DFT results

HSE06 ΔSCF on r²SCAN+rVV10 geometries gives a surface Ti atom (bonded to 5 O, and to F of the adsorbate; 1.6 Å below the adsorbate-free surface's top heavy atom) beside intact adsorbed XeF2 on OH-terminated anatase TiO2(001) (4.7 terminal OH nm⁻²) (surface coverage 0.78 nm⁻²) (remark: its lab check passed, but had no case like this; the real surface's full reconstruction is left out; at best metastable, as a reacted form is lower; less sure for a transition metal in a compound) a Ti 2p3/2 chemical shift referenced to the substrate's own Ti 2p3/2 line of -0.14 eV.
RPBE ΔSCF on r²SCAN+rVV10 geometries predicts that a surface Ti atom (bonded to 5 N, and to F of the adsorbate; 0.2 Å above the adsorbate-free surface's top heavy atom) beside the adsorbed product of the step WF6 → WF5* + F* on bare TiN(100) (coverage 0.86 per nm²) (remark: its lab check passed, but had no case like this; the program warned about the relaxation's electronic state; the product may have lower forms) has a Ti 2p3/2 chemical shift referenced to the substrate's own Ti 2p3/2 line of 0.66 eV.